Computed values

a-TiO2 with a surface OH coverage of 4.1 per nm², reaction O-H* + Ru(tmm)(CO)3 → O-Ru(CO)3(tmm·H)* (Ru(tmm)(CO)3 = tricarbonyl(trimethylenemethane)ruthenium) at a full inhibitor layer of 3-hexyne (bound by hexyne + H* → C6H11*; 2.7 per nm²), A = 1.46 nm², P = 10 Pa
functional: transition-state theory on r²SCAN+rVV10
remark: not checked against measurements; one patch of a glass that a learned potential made; the product can fall back, so it assumes a further step that takes 1 s; with estimated vibrations
log10(net TOF / s⁻¹) at 150 °C, without competing reactions: -21.5
log10(net TOF / s⁻¹) at 250 °C, without competing reactions: -20.0
log10(net TOF / s⁻¹) at 350 °C, without competing reactions: -19.1

beta-Ga2O3 (C2/m), Ge on Ga's site next to a vacancy of Ga, charge 0, spin 1, on the Ga site with 4 O at a mean 1.84 Å and the Ga site with 4 O at a mean 1.84 Å, about C2h symmetry, nucleus: Ga with 6 O at 1.92 to 2.11 Å, 3.47 Å from the atom with the most spin, mean of 2 alike
functional: r²SCAN on HSE06 geometries
⁶⁹Ga quadrupole coupling constant: 12.6 MHz
Voronoi atomic spin population ρ: -0.001 electrons

Ruddlesden-Popper Sr3Ti2O7 supercell (2 f.u.) in which Hf replaces 1 of the Ti atoms, stress-free, space group C2, the ideal Ruddlesden-Popper cell's axes a ≤ b, single domain at 0 K and fixed strain
functional: PBEsol
remark: the same calculation in r2SCAN+rVV10 missed its lab check; a very soft mode makes the permittivity uncertain along one axis; the cell is polar, so this may be a frozen ferroelectric's response; its symmetry isn't settled
lowest principal static k-value: 27.7
intermediate principal value of the static permittivity tensor: 286
largest eigenvalue of the static dielectric tensor: 372

Cl-passivated Si0.5Ge0.5(001)-(2×1) strained to the Si lattice constant (−2.0%), reaction SiCl2(g) + Cl* → SiCl3* (insertion in a surface bond) at a surface Si atom, in-plane supercell area 2.36 nm²
functional: transition-state theory on rev-vdW-DF2//r²SCAN+rVV10
remark: not checked against measurements; one random arrangement of the alloy
log₁₀ of the rate of crossing the barrier from the gas, per free site, in s⁻¹, at p = 1 Torr and T = 400 °C: -0.3
log₁₀ of the rate of crossing the barrier from the gas, per free site, in s⁻¹, at p = 1 Torr and T = 600 °C: 0.1
log₁₀ of the rate of crossing the barrier from the gas, per free site, in s⁻¹, at p = 1 Torr and T = 800 °C: 0.4
log₁₀ of the rate of crossing the barrier from the gas, per free site, in s⁻¹, at p = 1 Torr and T = 1000 °C: 0.6
log10 of the rate constant in s⁻¹ from the adsorbed state at 400 °C: 8.8
log10 of the rate constant in s⁻¹ from the adsorbed state at 600 °C: 9.4

LaCu2Sn2 (P4/nmm), r2SCAN structure
functional: HSE06 + Boltzmann transport with a constant relaxation time
remark: the same calculation in r2SCAN missed its lab check on Hall coefficients for a constant mean free path
ordinary R_H (B ∥ a, B → 0, 295 K): 2.73 ×10⁻¹⁰ m³/C
low-field ordinary Hall coefficient R_H at 295 K for B ∥ c: 1.79 ×10⁻¹⁰ m³/C
295 K ordinary Hall coeff. (low field, avg. over directions, − for electrons, + for holes): 2.42 ×10⁻¹⁰ m³/C

β-Si3N4(0001) with 6.0 NH2 and 6.0 NH per nm², reaction N-H* + SiH(NMe2)3 → N-SiH(NMe2)2* + HNMe2 (first ligand exchange), 1.50 nm² cell
functional: r²SCAN+rVV10
remark: not checked against measurements
ΔE_ads before reaction (negative if bound): -0.62 eV
ΔE_rxn from the separated reactants to the separated products: -0.49 eV
reaction energy from separated reactants to adsorbed products, before desorption: -0.86 eV
desorption energy of the volatile product: 0.37 eV

hexagonal SiC (silicon carbide) (P63mc), V_Si at the C-core 90° Shockley partial dislocation on the basal plane, 4H polytype, Burgers vector 1/3⟨1-100⟩, line along ⟨11-20⟩, glide plane (0001), core structure: glide set, with the double-period reconstruction, one defect per 12.3 Å of line
functional: r2SCAN
remark: not checked against measurements; a neighbour fills the vacancy at the core or in the bulk
core-site defect level (+2/+1) above bulk E_v: 0.84 eV
core-site defect level (+1/0) above bulk E_v: 0.98 eV
core-site defect level (0/-1) above bulk E_v: 1.58 eV
core-site defect level (-1/-2) above bulk E_v: 2.13 eV
charge transition level ε(+2/+1) in the bulk, relative to the VBM: 0.93 eV
charge transition level ε(+1/-1) in the bulk, relative to the VBM: 1.42 eV

wurtzite gallium nitride (P63mc), Pt_Ga center, net magnetization 2 μB (q = +1), 3 μB (q = 0)
functional: HSE06
remark: such barriers missed their lab check, and real ones can be far lower
height of the crossing point above the initial-state minimum in the configuration coordinate diagram, electron capture at q = +1: 1.02 eV
Marcus-theory energy barrier to electron capture, initial charge +1: 1.22 eV
Marcus activation energy for hole capture by the defect in charge state 0: 0.09 eV

InGaZnO4 (P2/m), P on O's site, with its cations ordered, on the O site with 3 In + 1 Zn neighbours at a mean 2.12 Å, net spin 0 μB at charge +7 and 1 μB at charge +6, in a metastable form at charge +7
functional: HSE06
remark: it has rearranged away from the named sites; one charge is never the lowest (negative U); an unsure charge correction; from an extrapolated curve; such values missed their lab check
relaxation energy in charge state +6, from the equilibrium geometry of charge state +7: 1.62 eV

the gas-phase dissociative electron attachment e⁻ + W(O)Me2 → W(O)Me + CH3⁻
functional: B2GP-PLYP-D3(BJ)//ωB97X-D3(BJ)
remark: not checked against measurements; a ground state's spin is unsure
0 K thermochemical limit for the reaction: 3.33 eV

Si(100)(2×1)-F, one F atop each dimer atom, etch step (*Ge)2SiF2 + F(g) → (*Ge)SiF3 + *Ge• (F• breaking the Si-Ge back bond, from the Si side; once the site has reacted with 1 F2; Ge in place of three of the site's Si neighbours), 1.18 nm² slab cell
functional: HSE06-D3(BJ)//r²SCAN+rVV10
remark: this method missed its lab check on barriers; a barrierless path may exist; its electronic state is in doubt; semilocal DFT tends to lower or remove radicals' barriers; the path was followed in a higher electronic state; the saddle covers only a later part of the step; the saddle covers only part of the step
E_a,rev: 0.89 eV

gas-phase dissociative electron attachment e⁻ + GaMe2(NCO) → GaMe2 + NCO⁻
functional: CCSD(T)//ωB97X-D3(BJ)
remark: not checked against measurements
0 K thermochemical limit for the reaction: 1.20 eV

organosilicate glass (SiCOH) with one methyl group to each Si (modelled as Si22C22O33H66), reaction Si-O + H2O → Si-OH + H-O of one molecule with one Si-O bond, at one 1.62 Å bond picked as typical, with the attacked Si bonded to 3 O and 1 C, and the leaving O to 2 Si at an angle of 168° to the bond, in the product
functional: r²SCAN+rVV10
remark: the glass is a bond-switching model
Si···O separation of the attacked centre and the leaving atom: 3.69 Å
distance between the attacked Si and the O of the molecule: 1.65 Å
O(molecule)–H(transferred) distance: 1.76 Å
distance of the transferred hydrogen atom from the leaving oxygen atom: 0.98 Å

amorphous In-Ga-Zn-O (In:Ga:Zn = 3:1:2), O atom (neighbours Ga at 1.82 Å (which has 4 O), In at 2.11 Å (5 O), Zn at 2.18 Å (4 O), In at 2.22 Å (6 O); 1.58 Å from the defect) at an O vacancy (charge +2; the missing O was bonded to 1 In, 2 Ga and 1 Zn; nearest metals Zn at 2.0 Å, In at 2.1 Å, Ga at 2.2 Å, Ga at 2.3 Å and In at 3.7 Å)
functional: r²SCAN with half a core hole
remark: such values missed their lab check; a learned potential made the glass; includes a lasting rearrangement of the glass
O K-edge absorption onset shift relative to the same atom without the defect: -0.29 eV
shift of the intensity-weighted mean energy of the O K-edge absorption vs. the same atom with the defect absent: -0.17 eV

tetragonal-phase Hf0.5Zr0.5O2 with space group P42/nmc, lattice-matched to the polar phase's (111) plane under -1% biaxial strain, own minimum-energy orientation, cation disorder from a single Hf16Zr16O64 SQS
functional: r²SCAN+rVV10
ECN of Hf: 6.6
mean interatomic distance from Hf to its bonded neighbors: 2.137 Å
ECN of Zr: 6.7
mean interatomic distance from Zr to its bonded neighbors: 2.151 Å
ECN of O: 3.3
mean interatomic distance from O to its bonded neighbors: 2.144 Å

CuAl2 (I4/mcm), dissolved Zr, rich limits set by the pure elements or spontaneous vacancies, ignoring other compounds
functional: PBEsol on r²SCAN geometries
remark: the same calculation in r2SCAN missed its lab check; this route is in doubt
equilibrium E_a for Al-vacancy-assisted diffusion from the ground-state site, Cu-rich: 1.88 eV
equilibrium activation energy for diffusion by the Al vacancy mechanism, relative to its most stable site (Al-rich limit): 2.15 eV

freestanding (101)-oriented ZrO2 thin film 8 cation layers thick, cut from the ferroelectric orthorhombic Pca2_1 phase, polar axis along c, 3 NH3 adsorbed on each surface per 37 Å² cell
functional: r²SCAN+rVV10
remark: not checked against measurements; it may have no barrier to the lower form; only metastable
average cation Bader charge in cation layer 1 (counted from the positive polar surface): 2.64 e
average cation Bader charge in cation layer 2 (counted from the positive polar surface): 2.66 e
average cation Bader charge in cation layer 3 (counted from the positive polar surface): 2.68 e
average cation Bader charge in cation layer 4 (counted from the positive polar surface): 2.68 e
average cation Bader charge in cation layer 5 (counted from the positive polar surface): 2.68 e
average cation Bader charge in cation layer 6 (counted from the positive polar surface): 2.69 e

gas-phase reaction Sn(NMe2)3(OiPr) → Sn(NMe2)2(OiPr) + NMe2
functional: r²SCAN-D4//PBE0-D3(BJ)
remark: not checked against measurements
DH_298 (bond dissociation enthalpy): 185.7 kJ mol⁻¹

a free-standing (101) film of 8 cation layers cut from polar orthorhombic (Pca21) Hf0.5Zr0.5O2, polar axis c, Hf and Zr in alternate planes, at +3% biaxial strain, with 1 × (OH⁻ added on the positive face and H⁺ added on the negative face) per 39 Å² cell
functional: r²SCAN+rVV10
remark: not checked against measurements
interlayer relaxation between cation layers 7 and 8 relative to the bulk (numbered from the positive polar surface): -12.3 %

clean molybdenum (110) surface, tricarbonyl(trimethylenemethane)ruthenium adsorbed on a full inhibitor layer of trimethoxy(propyl)silane (bound by Si(nPr)(OMe)3 → SiC5H13O2* + CH2O* + ½ H2; 2.0 per nm²), less one molecule per cell,, in-plane cell area 1.54 nm²
functional: rev-vdW-DF2//r²SCAN+rVV10
remark: not checked against measurements; the adsorbed molecule has taken so much charge that it has all but reacted
energy change on adsorption of the intact molecule (negative if bound): -4.87 eV

hydroxylated monoclinic HfO2(-111), with 2.3 terminal OH and 2.3 bridging OH per nm², surface Hf atom (bonded to 7 O; 1.8 Å below the adsorbate-free surface's top heavy atom) beside reacted BuPO3H2 (split into C4H10O3P (on Hf) and H (on O)), coverage 0.76 per nm²
functional: HSE06 ΔSCF on r²SCAN+rVV10 geometries
remark: its lab check passed, but had no case like this; other products may be lower; less sure for a transition metal in a compound
Hf 4f7/2 binding energy shift relative to the substrate peak: 0.16 eV

R3m InGaZnO4 with 11.1% of the In atoms replaced by Ge (1.4×10²¹ cm⁻³), Ga and Zn on separate crystal planes, periodically arranged neutral dopants, cell fixed to the undoped r2SCAN one, spin-orbit interaction omitted
functional: HSE06 on r²SCAN geometries
remark: this method missed its lab check
Fermi energy E_F above the valence-band maximum (VBM): 4.050 eV
shift of the absorption edge to higher energy: 1.067 eV
electron effective mass from the plasma frequency: 0.446 m₀
intraband plasma frequency: 2.05 eV

Co substituting for Ru at the metastable form of the coincidence interface of RuAl(110) with O-terminated α-quartz SiO2(0001), substituting for Ru 2.6 Å from the interface plane, one solute atom per 1.26 nm², matched at 10:6 surface cells, rotated by 0°, SiO2 strained by 1.1% and -1%
functional: r2SCAN
remark: not checked against measurements; an idealized interface, with no sites tried inside the SiO2; the partner has distorted; the clean interface may be only metastable; the host has moments that may be an artifact; the interface was relaxed in a higher electronic state
segregation energy relative to a substitutional site in bulk RuAl (negative = favorable segregation): -0.68 eV

adsorbed HCHO on Ni/Si-terminated NiSi(111)
functional: rev-vdW-DF2
minimum bond length from adsorbed-species carbon to surface silicon: 1.95 Å
minimum bond length from adsorbed-species oxygen to surface silicon: 1.69 Å
longest C–H bond in the adsorbed species: 1.11 Å
C–O bond length in the adsorbate: 1.43 Å